{"compound": "TiMo3", "space_group": "Fm-3m", "method": "OFR2", "V/N [Å³ per atom]": 15.4}
{"compound": "MgSeS", "space_group": "Cm", "method": "HSE03", "computed band gap E_g [eV]": 1.13}
{"compound": "Ag3Al", "space_group": "Cmmm", "system": "on the lattice of Zn3Al", "method": "optPBE-vdW", "remark": "doubtful", "average Fermi velocity [10⁵ m/s]": 9.803}
{"compound": "Z-phase TaCrN", "space_group": "P4/nmm", "method": "PET-OMat-S (machine-learned potential)", "V/N [Å³ per atom]": 11.2}
{"compound": "SrAgGa3", "space_group": "I4mm", "method": "WC", "DOS within ~0.2 eV of E_F [states/eV per atom]": 0.345}
{"compound": "Ti2AuC", "space_group": "R-3m", "method": "MACE-MPA-0 (machine-learned potential)", "elastic constant C44 [GPa]": 56.30, "Poisson's ratio (Hill)": 0.314, "longitudinal sound velocity v_l (polycrystalline) [km s⁻¹]": 4.964, "transverse elastic wave velocity in the polycrystal [km s⁻¹]": 2.586, "Debye temperature from elastic wave velocities [K]": 356.1}
{"compound": "KCuS", "space_group": "P-6m2", "method": "WC", "computed band gap E_g [eV]": 0.38}
{"compound": "In3GaSe3S", "space_group": "R3m", "system": "under 3 GPa pressure", "method": "DFT (LDA)", "V/N [Å³ per atom]": 24.4}